cubic NaUF6 (sodium uranium fluoride) (space group Fm-3m) by r²SCAN+U -> E_VBM − E_VBM(opposite spin) 2.32 eV, E_CBM(opposite spin) − E_CBM 0.05 eV
tetragonal C12H36Br2P4Tc (space group I-42m) by r²SCAN+rVV10 -> E_VBM − E_VBM(opposite spin) 0.28 eV, E_CBM(opposite spin) − E_CBM 1.27 eV
triclinic Ag2MoCl6 (silver molybdenum chloride) (space group P-1) by r²SCAN+U+rVV10 -> E_VBM − E_VBM(opposite spin) 0.30 eV, E_CBM(opposite spin) − E_CBM 1.50 eV
rhombohedral KBe2MoF8 (potassium beryllium molybdenum fluoride) (space group R-3) by r²SCAN+U -> E_VBM − E_VBM(opposite spin) 1.79 eV, E_CBM(opposite spin) − E_CBM 0.16 eV
tetragonal Ag3F4 (silver fluoride) (space group I-42d) by r²SCAN -> E_VBM − E_VBM(opposite spin) 0.22 eV, E_CBM(opposite spin) − E_CBM 0.95 eV
trigonal Ti3SeBr7 (space group P3) by r²SCAN+U+rVV10 -> E_VBM − E_VBM(opposite spin) 0.96 eV, E_CBM(opposite spin) − E_CBM 0.42 eV
Na2ScNpS4 (space group P2/m) by r²SCAN -> E_VBM − E_VBM(opposite spin) 2.16 eV, E_CBM(opposite spin) − E_CBM 0.22 eV
kapellasite (Cu3ZnO6H6Cl2) by r²SCAN+U+rVV10 -> E_VBM − E_VBM(opposite spin) 0.32 eV, E_CBM(opposite spin) − E_CBM 1.70 eV